Lu2O3 (R-3c), S substituting for O, 1 in 18 | optB88-vdW (remark: doubtful: it includes the strain energy of another functional's geometry) | energy of substitution: 3.57 eV
GeBiSbSe4 (#6) | HSE03 (remark: doubtful: it includes the strain energy of another functional's geometry) | ΔH_mix relative to GeBi2Se4 (R3m) and GeSb2Se4 (R3m): 0.699 meV atom⁻¹
KCs2I3, thin film exposing the (11-20) face, approximately 10 Å thick, {110} in cubic notation, with thallium replacing the outermost cesium | HSE06 | computed bandgap energy: 3.94 eV
(001)-oriented Au2PdMg8 surface (#71), d_slab = 6.2 Å | LDA (remark: doubtful) | N(E) within ~0.2 eV of EF: 0.350 states/eV per atom
Al3Pd2Ba (#191), Ni incorporated on the Pd sublattice (NiPd), 1 of 12 replaced | r2SCAN | lattice constant a: 5.809 Å | c-axis lattice parameter: 4.095 Å | average nearest-neighbor distance at the 6-coordinate dopant site: 2.578 Å | volumetric strain based on volume per atom: -0.590 %
(110)-oriented Ga5Sc4Ca surface (#123), d_slab = 9.5 Å | HSE06 | workfunction: 3.68 eV
Ni5Ir3Si8 (#8), neutral Ni vacancy (VNi) (next to 2 Ir, 2 Ni and 6 Si), 32-atom host supercell, chemical potentials taken from the elemental phases | r2SCAN | defect formation energy: 2.35 eV
Mn3RhTe8, neutral antisite Rh on the Mn sublattice (RhMn) in a sheet, 36-atom host supercell, chemical potentials taken from the elemental phases | MACE-MPA-0 (machine-learned potential) | defect formation energy: -0.24 eV
(001)-oriented In2IrBa surface (#63), d_slab = 16.1 Å | WC | N(E) within ~0.2 eV of EF: 0.549 states/eV per atom
Pt4S3Se5, sheet | vdW-DF2 | computed maximum gap around the Fermi energy: 1.378 eV | computed ε(lowest unoccupied) − ε(highest occupied): 1.378 eV
Ru5Co (R32), (10-10) surface, 5.3 Å film | r2SCAN (remark: doubtful) | surface energy γ: 3.21 J m⁻²
NbTi2P (#63) | r2SCAN+D3(BJ) | formation energy: -0.94 eV per atom
V2ZnO4 (#160), neutral Zn vacancy (Vac_Zn) (4-fold site), supercell size: 28 atoms | PBEsol | N(E) within ~0.4 eV of EF: 0.587 states/eV per atom | spin polarization around the Fermi energy: 82.60 % | total spin magnetic moment of the cell: 14 μ_B | largest single-site spin moment (m_max): 1.497 μ_B
Pd3Ag5Pt2Nb2 (#8) | PBEsol | formation energy: -0.16 eV per atom
Ti2NbTe6 (#12), nanosheet, thickness of 2 layers | PBEsol+DMFT | computed bandgap energy: 0.00 eV
IrW, thin film exposing the (110) face, thickness ≈ 8 Å | TASK | computed bandgap energy: 0.00 eV
(11-20)-oriented NbZr2CN2 surface (#164), d_slab = 9.6 Å | HSE06 | workfunction: 2.82 eV
Sn4AlAg3Sr2 (#115), neutral antisite Al on the Sn sublattice (AlSn) (site 3 of 3), 30-atom host supercell, chemical potentials taken from the elemental phases | PBEsol | defect formation energy: 0.41 eV
(001)-oriented ZnSiO3 surface (#62), d_slab = 9.6 Å | HSE06 | surface energy γ: 1.18 J m⁻²
Sn3Ge2Si7 (#8) | HSE06 (remark: doubtful: the average over energy may be far from the value at the Fermi level itself, and can even change the other way) | N(E) within ~0.4 eV of EF: 0.040 states/eV per atom
Rh2NbCa (#123) | rev-vdW-DF2 | N(E) within ~0.2 eV of EF: 0.840 states/eV per atom | average Fermi velocity: 2.665 10⁵ m/s
HfZr3S4Se4 (P1), neutral Se vacancy (site 4 of 4), 24-atom cell | r2SCAN+D3(BJ) (remark: doubtful: the moment doesn't fit the electron count, so bands are partly filled on this k-mesh) | total spin magnetic moment of the cell: 1.742 μ_B | largest single-site spin moment (m_max): 0.253 μ_B
SnIn2CdAs4 (#121) | PBEsol | modulus of rigidity (Hill average): 25.16 GPa | polycrystalline Young's modulus (Hill): 65.54 GPa | c11: 76.96 GPa | c12: 44.50 GPa | c13: 44.48 GPa | c33: 76.32 GPa
(100)-oriented GaZn2CaSi surface (#119), d_slab = 6.0 Å | HSE06 | computed bandgap energy: 0.00 eV